| Compound | Space group | Case | Method | Result |
|---|---|---|---|---|
| V4WRu | Cmmm | (100) surface, 6.3 Å film | optB88-vdW | work function 4.93 eV |
| zircon LuVO₄ | - | W atom occupying a Lu lattice site, 25% W | DSH | calculated gap between filled and empty levels 2.792 eV; net spin moment of the cell 3 μB; largest spin moment on one atom 1.563 μB |